First-principles data

According to revPBE, Zr3Si3N8 in R3 (same cell size and shape as Ge3Si3N8) (remark: doubtful) has a hole effective mass (harmonic mean over directions) of 8.117 m0.
According to HSE06@PBE, W2Mo2Se7Te in Pm (+1.5% biaxial strain in the (100) plane) has a calculated smallest direct gap of 1.716 eV.